Calculated properties

## Ba$_2$NiPdSb$_2$ (space group P$\bar{6}$m2), (0001) biaxial strain, ε$_∥$ = +2.4%, ε$_⊥$ = 0
GGA-PBEsol results
⟨d$_{NN}$⟩: 2.958 Å
distance from palladium to the closest atom in its first coordination shell: 2.640 Å
maximum first-shell bond length around palladium: 2.640 Å

## Co$_4$Ru$_5$ (space group I4/mmm), +2% strain along [110], no Poisson relaxation
r²SCAN results
⟨d$_{NN}$⟩: 2.561 Å
distance from cobalt to the closest atom in its first coordination shell: 2.562 Å
maximum first-shell bond length around cobalt: 2.613 Å

## BaHgZn$_2$ (space group R3m), at the lattice parameters of BaMgZn$_2$
r²SCAN results
⟨d$_{NN}$⟩: 2.905 Å
average of the 6 shortest interatomic distances from the Hg site: 2.846 Å

## MnSn$_2$ (space group I4/mcm), spin spiral with a rotation angle of 120°
GGA-PBEsol results
⟨d$_{NN}$⟩: 2.732 Å

## Mo$_2$Ni (space group I4/mcm), (001) biaxial strain, ε$_∥$ = +1.6%, ε$_⊥$ = 0
r²SCAN results
⟨d$_{NN}$⟩: 2.504 Å
distance from molybdenum to the closest atom in its first coordination shell: 2.560 Å
maximum first-shell bond length around molybdenum: 2.583 Å

## Ti3AlN (space group Pm-3m), +3.6% uniaxial strain along [001], other dimensions held
r²SCAN results
⟨d$_{NN}$⟩: 2.244 Å
distance from nitrogen to the closest atom in its first coordination shell: 2.058 Å
maximum first-shell bond length around nitrogen: 2.132 Å

## monoclinic Ag$_2$CO$_3$, +2% strain along [001], no Poisson relaxation
HSE results
⟨d$_{NN}$⟩: 1.594 Å
distance from silver to the closest atom in its first coordination shell: 2.209 Å
maximum first-shell bond length around silver: 2.515 Å

## HfZr2Ru4Ge2Si2 (space group Immm), on the lattice of HfZr2Ni4Ge2Si2
r²SCAN results
⟨d$_{NN}$⟩: 2.467 Å
average of the 10 shortest interatomic distances from the Ru site: 2.607 Å

## W6Os7 (space group R-3m), on the lattice of W6Fe7
GGA-PBEsol results
⟨d$_{NN}$⟩: 2.427 Å
mean radius of the first coordination shell around the osmium site: 2.549 Å

## Cr$_3$Cu$_2$S$_8$Ta (space group R$\bar{3}$m), up-up-down magnetic order
GGA-PBEsol results
⟨d$_{NN}$⟩: 2.266 Å

## Au$_3$CaGa (space group I4mm), at the lattice parameters of SrAu$_3$Ga
GGA-PBEsol results
⟨d$_{NN}$⟩: 2.669 Å
average of the 16 shortest interatomic distances from the Ca site: 3.450 Å

## AlHfN$_6$Zr$_4$ (space group C2/m), (001) biaxial strain, ε$_∥$ = +1%, ε$_⊥$ = 0
r²SCAN results
⟨d$_{NN}$⟩: 2.056 Å
distance from zirconium to the closest atom in its first coordination shell: 2.054 Å
maximum first-shell bond length around zirconium: 2.547 Å

## NbO$_4$V (space group Cmm2), up-up-down magnetic order
GGA-PBEsol results
⟨d$_{NN}$⟩: 1.954 Å

## CCrHfZr (space group P$\bar{6}$m2), at the lattice parameters of ZrWCrC
GGA-PBEsol results
⟨d$_{NN}$⟩: 2.238 Å
average of the 12 shortest interatomic distances from the Hf site: 2.937 Å

## PtRuTiZn (space group I$\bar{4}$m2), at the lattice parameters of TiCoPtZn
GGA-PBEsol results
⟨d$_{NN}$⟩: 2.589 Å
average of the 8 shortest interatomic distances from the Ru site: 2.589 Å

## Sn5STe4 (space group Imm2), +3% biaxial strain in the (100) plane, other dimensions held
r²SCAN results
⟨d$_{NN}$⟩: 2.959 Å
distance from tin to the closest atom in its first coordination shell: 2.732 Å
maximum first-shell bond length around tin: 3.816 Å

## Co$_3$Cu$_2$Ni (space group P4mm), (001) biaxial strain, ε$_∥$ = +1%, ε$_⊥$ = 0
GGA-PBEsol results
⟨d$_{NN}$⟩: 2.445 Å
distance from copper to the closest atom in its first coordination shell: 2.483 Å
maximum first-shell bond length around copper: 2.552 Å

## ordered Mg$_{0.25}$Zn$_{0.75}$S$_{0.5}$Te$_{0.5}$ (space group R3m), at the lattice parameters of CdZn$_3$S$_2$Te$_2$
r²SCAN results
⟨d$_{NN}$⟩: 2.467 Å
average of the 4 shortest interatomic distances from the Mg site: 2.718 Å

## Cd$_2$Mg$_4$S$_5$Se (space group P3m1), shear strain of +1.5% between the [11$\bar{2}$0] and [0001] directions
HSE results
⟨d$_{NN}$⟩: 2.485 Å
distance from selenium to the closest atom in its first coordination shell: 2.573 Å
maximum first-shell bond length around selenium: 2.602 Å

## Hf4GaS8 (space group F-43m), on the lattice of Ti4GaS8
r²SCAN results
⟨d$_{NN}$⟩: 2.384 Å
average of the 6 shortest interatomic distances from the Hf site: 2.525 Å

## IrPd$_5$ (space group C2/m), at the lattice parameters of IrNi$_5$
GGA-PBEsol results
⟨d$_{NN}$⟩: 2.496 Å
average of the 12 shortest interatomic distances from the Pd site: 2.504 Å

## SrPbMgH6 (space group P3m1), +3.6% shear strain between [0001] and [1-100]
HSE results
⟨d$_{NN}$⟩: 2.041 Å
distance from magnesium to the closest atom in its first coordination shell: 1.885 Å
maximum first-shell bond length around magnesium: 2.127 Å

## Sc2GeAt2 (space group R-3m), -3% biaxial strain in the (0001) plane, other dimensions held
r2SCAN+D3(BJ) results
⟨d$_{NN}$⟩: 2.835 Å
distance from germanium to the closest atom in its first coordination shell: 2.696 Å
maximum first-shell bond length around germanium: 2.696 Å

## Ca$_2$Co$_2$CuO$_5$ (space group Amm2), (001) biaxial strain, ε$_∥$ = +2%, ε$_⊥$ = 0
r²SCAN results
⟨d$_{NN}$⟩: 2.037 Å
distance from copper to the closest atom in its first coordination shell: 1.944 Å
maximum first-shell bond length around copper: 1.963 Å